## Co substituting for Mo at the coincidence interface of tetragonal MoSi$_{2}$(110) with Si-terminated 3C-SiC(111), interfacial solute density of one atom per 0.71 nm², 4:9 surface cells in coincidence at 0.1°, SiC side strained by -2% and -2.3%
RPBE results
remark: the same calculation in r2SCAN missed its lab check; an idealized interface, with no sites tried inside the SiC
solute-induced change in the work of separation per solute atom in the Rice-Wang model, solute on the MoSi$_{2}$ side after fracture (negative = embrittling): -0.35 eV

## rhombohedral LaAlO$_{3}$ (space group R-3c, #167), vanadium replacing aluminum, ground-state configuration in each charge state
DD-r²SCAN results
remark: rough, as the host's stress is far from linear; the supercell may bias an open shell's anisotropy; not checked against measurements
lowest principal value of the defect elastic dipole, q = +1, Fermi energy at the valence-band maximum (expansion positive): 3.4 eV
middle principal elastic dipole moment at charge +1, Fermi level at VBM (sign convention: positive expands the crystal): 4.5 eV
P$_{1}$ in the +1 charge state for E$_{F}$ = E$_{v}$ (elastic dipole principal values ordered P$_{1}$ ≥ P$_{2}$ ≥ P$_{3}$, positive for dilatation of the crystal): 5.6 eV

## ZrSiO4 (space group I41/amd), N on O's site next to P on Si's site, charge +1, spin 1/2, about Cs symmetry, nucleus: N with 1 P at 1.63 Å and 2 Zr at 2.26 to 2.33 Å, part of the defect and with the most spin
r²SCAN on HSE06 geometries results
remark: in a test radical the isotropic part was over 25% off the all-electron value
isotropic ¹⁴N hfcc: 48.9 MHz
¹⁴N anisotropic hyperfine constant b (A∥ = a + 2b): 38.1 MHz

## reactant complex of the gas-phase protolysis Pt(MeCp)(CH3)F2 + HF → Pt(MeCp)F3 + CH4, singlet spin state
ωB97X-D3(BJ) results
Pt-C bond length (bond that breaks during the reaction): 2.04 Å
Mayer bond index of the Pt-C bond that the reaction cleaves: 0.92
H-F bond length (bond that breaks during the reaction): 0.98 Å
Mayer bond index of the H-F bond that the reaction cleaves: 0.83
separation of the platinum and fluorine atoms between which the reaction forms a bond: 3.48 Å
Pt-F Mayer bond order (bond formed by the reaction): 0.05